At the r²SCAN level, NpB4 (neptunium boride) in P4/mbm, #127 shows a ⟨V_Bader⟩(Np) of 18.4 Å³ and a ⟨V_Bader⟩(B) of 8.3 Å³. At the r²SCAN level, NbTiGe2As2 in P4mm, #99 shows a bulk modulus B of 135 GPa. At the r²SCAN level, Bi2CdHfO6 (bismuth cadmium hafnium oxide) in R3, #146 shows a nearest-neighbour bond length d(Hf–O) of 2.03 Å, a nearest-neighbour bond length d(Cd–O) of 2.22 Å and a nearest-neighbour bond length d(Bi–O) of 2.23 Å. At the r²SCAN level, Hf10Si7 (hafnium silicide) in P-31m, #162 shows a 5d orbital population per Hf atom (occupied states) of 3.2, an EF-referenced center of mass of the occupied Hf 5d partial DOS of -2.19 eV, a 3p orbital population per Si atom (occupied states) of 3.0 and an EF-referenced center of mass of the occupied Si 3p partial DOS of -2.98 eV. According to r2SCAN shifted to the HSE06 gap, NaErO2 (sodium erbium oxide) in R-3m, #166 has an ordinary index no at 589 nm (E ⊥ c) of 1.86 and an index of refraction for c-polarized light (589 nm) of 1.77. At the r²SCAN level, rhombohedral Ca3SiO5 in R3m shows a r2SCAN band gap before spin-orbit correction of 3.84 eV. According to r²SCAN, MgRuIr2Ga4 in R-3m has a reflectivity (450 nm) of 49 %, a reflectivity (550 nm) of 53 %, a reflectivity (633 nm) of 57 % and a reflectivity (650 nm) of 57 %. At the r²SCAN level, Ag2CrS2F in P-3m1 shows a me* (∥ ab) of 0.42 m0 and a c-axis electron effective mass of 0.28 m0. According to r2SCAN+U, MgCrV(PO4)2F2 in P1 has an effective electron mass at 3° to the a direction of 1.8 m0 and an electron effective mass at 4° from the normal to the ac plane of 19 m0. At the r2SCAN+U level, Pu2HCl3 in C2/m shows a total magnetic moment per atom of 0.0 μ_B/atom. At the r²SCAN level, RuRhPt intermetallic in I4mm, #107 shows a N(EF) with SOC of 0.88 per eV per atom and a binding energy per atom relative to free atoms (SOC included) of 5.53 eV per atom. According to r²SCAN, CuGa2S4 in P-42m has a density of electronic states at εF of 0.47 per eV per atom.